Within DFT (r2SCAN), TiFeIrIn (space group F-43m) is found to have a cell volume per atom of 14.7 Å3/atom.

hexagonal SrCd2Al3 (space group P6/mmm) was studied in DFT (r2SCAN), where its cell volume per atom equals 22.5 Å3/atom.

rhombohedral In5Ga2Sb3As4 (space group R3m) (uniaxial strain ε = -3.6% along [0001]) was studied in DFT (PBEsol), where its cell volume per atom equals 28.7 Å3/atom.

Within DFT (PBEsol), tetragonal Al3P2As (space group I-4m2) (ε_biax = +1% in the (001) plane) is found to have a cell volume per atom of 21.4 Å3/atom.

Within DFT (PBEsol), monoclinic YCdIn2 (space group C2/m) is found to have a cell volume per atom of 23.1 Å3/atom.

NbTa2MoB4 (space group Amm2) was studied in DFT (LDA), where its cell volume per atom equals 10.7 Å3/atom.

CuScSn (space group P63mc) was studied in DFT (r2SCAN), where its cell volume per atom equals 19.1 Å3/atom.

Within DFT (r2SCAN), EuAl2GaSi (space group I4mm) is found to have a cell volume per atom of 19.4 Å3/atom.